1. zinc-blende Si<sub>0.5</sub>Ge<sub>0.5</sub> [F-43m, cubic], V<sub>Si</sub>-V<sub>Ge</sub>, an ordered alloy, charge -3, spin 1/2, about C1 symmetry, nucleus: Ge with 3 Si at 2.42 to 2.44 Å, with the most spin: DD-PBE0 on HSE06 geometries (remark: sensitive to the k-mesh; the isotropic part lacks core polarization) ⁷³Ge isotropic HF parameter a -160 MHz, ⁷³Ge dipolar hyperfine constant T (A∥ = a<sub>iso</sub> + 2T) -9.07 MHz
2. diamond-cubic Ge [Fd-3m], vacancy of Ge next to a vacancy of Ge, at the measured lattice, charge -3, spin 1/2, about C1 symmetry, nucleus: Ge with 3 Ge at 2.49 to 2.53 Å, 4.29 Å from the atom with the most spin: DD-PBE0 on HSE06 geometries (remark: probably depends on the cell's size; sensitive to the k-mesh; rough, as it's sensitive to the k-mesh; the isotropic part lacks core polarization) ⁷³Ge isotropic HF parameter a 4.89 MHz, ⁷³Ge dipolar hyperfine constant T (A∥ = a<sub>iso</sub> + 2T) 0.35 MHz
3. tetragonal germanium(IV) oxide, H<sub>i</sub>-V<sub>Ge</sub>, charge -2, spin 1/2, about Cs symmetry, nucleus: Ge with 6 O at 1.86 to 1.92 Å, 1.92 Å from the atom with the most spin: r²SCAN on HSE06 geometries (remark: the isotropic part lacks core polarization) ⁷³Ge isotropic HF parameter a 10.6 MHz, ⁷³Ge dipolar hyperfine constant T (A∥ = a<sub>iso</sub> + 2T) 0.29 MHz
4. β-trisilicon tetranitride, O<sub>N</sub>-Ge<sub>Si</sub>, charge 0, spin 1/2, on the N site with 3 Si at a mean 1.73 Å, about Cs symmetry, nucleus: Ge with 3 N at 1.84 to 1.86 Å, part of the defect and with the most spin: HSE06 (remark: this charge is never the stable one; the isotropic part lacks core polarization) ⁷³Ge isotropic HF parameter a -512 MHz, ⁷³Ge dipolar hyperfine constant T (A∥ = a<sub>iso</sub> + 2T) -22.5 MHz